First-principles data

compound & case & functional & shortest adsorbate–surface O–Cu distance [Å] \\
\hline
NO2 adsorbed on bare Cu(111) & coverage 1.14 per nm², intact & vdW-DF2 & 2.10 \\